NiV in P4/nmm, no. 129, Ag<sub>Ni</sub>, sublattice concentration 1/16 by hybrid DFT (HSE06) → density of electronic states g(E) within roughly 0.4 eV on either side of the Fermi level 0.608 states/eV per atom
Mn<sub>3</sub>Nb<sub>2</sub>Rh in P6<sub>3</sub>/mmc, no. 194, Nb<sub>Rh</sub><sup>0</sup>, 36-site supercell by AM05 → density of electronic states g(E) within roughly 0.4 eV on either side of the Fermi level 1.179 states/eV per atom
CaSbSn<sub>2</sub> in P4/mmm, no. 123, Sn<sub>i</sub><sup>0</sup>, 32-site supercell by hybrid DFT (HSE06) → density of electronic states g(E) within roughly 0.4 eV on either side of the Fermi level 0.358 states/eV per atom
ordered Hf<sub>0.5</sub>Zr<sub>0.5</sub>N in P-6m2, no. 187 by DFT-PBEsol → density of electronic states g(E) within roughly 0.4 eV on either side of the Fermi level 0.255 states/eV per atom
BPd<sub>2</sub> in Pnnm, no. 58, N<sub>B</sub>, sublattice concentration 1/8 by DFT (r2SCAN) → density of electronic states g(E) within roughly 0.4 eV on either side of the Fermi level 0.257 states/eV per atom
Sr2Au4InSi3 in P-4m2, neutral Si vacancy (4-fold site), 30-atom cell by DFT (r2SCAN) → density of electronic states g(E) within roughly 0.4 eV on either side of the Fermi level 0.423 states/eV per atom
CNbSnTi in P-3m1, no. 164 by DFT (r2SCAN) → density of electronic states g(E) within roughly 0.4 eV on either side of the Fermi level 0.485 states/eV per atom
Au<sub>2</sub>Pd<sub>3</sub>Sr in P6/mmm, no. 191, Sr<sub>Au</sub><sup>0</sup>, 36-site supercell by DFT-PBEsol → density of electronic states g(E) within roughly 0.4 eV on either side of the Fermi level 0.494 states/eV per atom